NbNiSn in F-43m, (110) surface, 12.6 Å film by DFT (PBEsol) -> surface energy 1.56 J/m2
In3Se2S2 in C2/m, No. 12, (110) face, film thickness 14.8 Å by DFT (PBEsol) -> surface energy 0.44 J/m2
Zr6C3O2 in C2/m, No. 12, (110) face, film thickness 14.1 Å by BEEF-vdW (remark: doubtful: it includes the strain energy of another functional's geometry) -> surface energy 2.49 J/m2
Ti2Mo2N3 in I4/mmm, (100) surface, 10.5 Å film by DFT (PBEsol) -> surface energy 1.90 J/m2
LaScNi2Ga2 in P-3m1, (10-10) surface, 11.0 Å film by DFT (r2SCAN) -> surface energy 1.70 J/m2
B20 NiSi, (001) face, film thickness 6.7 Å by DFT-LDA (remark: doubtful: it includes the strain energy of another functional's geometry) -> surface energy 1.27 J/m2
MgZr4Cu in P4/mmm, (101) surface, 12.1 Å film by EAM (force field) -> surface energy 1.74 J/m2
Ca4S3 in R-3m, No. 166, (10-11) face, film thickness 3.4 Å by DFT-LDA (remark: doubtful: it includes the strain energy of another functional's geometry) -> surface energy 0.86 J/m2
Ca4YSe5 in I4/mmm, No. 139, (001) face, film thickness 14.6 Å by PET-MAD-S 1.6 (machine-learned potential) -> surface energy 0.42 J/m2
TaNbAu2 in Cmm2, (010) surface, 6.3 Å film by DFT (r2SCAN) -> surface energy 1.87 J/m2
Ti2Bi in I4/mmm, No. 139, (100) face, film thickness 10.2 Å by BEEF-vdW (remark: doubtful: it includes the strain energy of another functional's geometry) -> surface energy 1.31 J/m2
VTa2NbC4 in R3m, No. 160, (11-20) face, film thickness 7.7 Å by HISS (remark: doubtful: it includes the strain energy of another functional's geometry) -> surface energy 3.50 J/m2
Ag5Al4 in I4/mmm, No. 139, (100) face, film thickness 8.7 Å by HISS (remark: doubtful: it includes the strain energy of another functional's geometry) -> surface energy 1.02 J/m2
ZnAl3 in P4/mmm, No. 123, (110) face, film thickness 4.0 Å by DFT (r2SCAN) -> surface energy 1.08 J/m2
Ru3Co in P6_3/mmc, No. 194, (10-10) face, film thickness 9.1 Å by PBEsol+SOC -> surface energy 3.28 J/m2
ZnSe in R3m, (11-20) surface, 8.0 Å film by DFT (PBEsol) -> surface energy 0.38 J/m2; vs measured: ZnSe (F-43m): surface energy = 0.6 J/m² ((110) face, fracture energy, fracture experiments)
Ta5Mo4 in I4/mmm, No. 139, (110) face, film thickness 6.8 Å by hybrid DFT (HSE06) (remark: doubtful: it includes the strain energy of another functional's geometry) -> surface energy 2.97 J/m2
Y2Ni3B6 in Cmmm, No. 65, (010) face, film thickness 4.3 Å by DFT (PBEsol) -> surface energy 3.04 J/m2
TiW2AgAl5 in Fmm2, No. 42, (010) face, film thickness 20.2 Å by SG4 (remark: doubtful: it includes the strain energy of another functional's geometry) -> surface energy 1.95 J/m2
ordered Cd0.5Zn0.5S in Cm, No. 8, (010) face, film thickness 5.9 Å by hybrid DFT (HSE06) -> surface energy 0.45 J/m2
MnFe2CoPt2 in P4mm, No. 99, (110) face, film thickness 3.7 Å by rMS-RPBEl (remark: doubtful: it includes the strain energy of another functional's geometry) -> surface energy 1.95 J/m2
SrTiO3 in R-3, No. 148, (11-20) face, film thickness 8.0 Å by hybrid DFT (HSE06) -> surface energy 0.58 J/m2
stannite Cu2CdSiTe4 in I-42m, (100) surface, 15.2 Å film by DFT-LDA (remark: doubtful: it includes the strain energy of another functional's geometry) -> surface energy 0.78 J/m2
PdNi3 in R-3m, (11-20) surface, 3.9 Å film by vdW-DF2 (remark: doubtful: it includes the strain energy of another functional's geometry) -> surface energy 1.26 J/m2
AuCu3Al2 in I4_1/amd, No. 141, (001) face, film thickness 5.7 Å by BEEF-vdW (remark: doubtful: it includes the strain energy of another functional's geometry) -> surface energy 1.55 J/m2
SrIrO4 in C2/c, No. 15, (001) face, film thickness 7.6 Å by DFT (PBEsol) -> surface energy 0.64 J/m2
Ca6ZnAl in I4/mmm, No. 139, (100) face, film thickness 5.3 Å by hybrid DFT (HSE06) (remark: doubtful: it includes the strain energy of another functional's geometry) -> surface energy 0.54 J/m2
Y3RhPd2InSn2 in Amm2, No. 38, (110) face, film thickness 5.3 Å by hybrid DFT (HSE06) (remark: doubtful: it includes the strain energy of another functional's geometry) -> surface energy 1.40 J/m2
CaZrO3 in Cmcm, (010) surface, 15.5 Å film by rigid-ion Morse (force field) -> surface energy 1.89 J/m2
CoSn4 in Ccce, No. 68, (110) face, film thickness 10.9 Å by DFT (r2SCAN) (remark: doubtful) -> surface energy 0.65 J/m2
InTaO3 in C2/m, No. 12, (010) face, film thickness 8.3 Å by hybrid DFT (HSE06) (remark: doubtful: it includes the strain energy of another functional's geometry) -> surface energy 0.79 J/m2
alpha-cristobalite GeO2, (100) face, film thickness 7.5 Å by r2SCAN+rVV10 -> surface energy 0.68 J/m2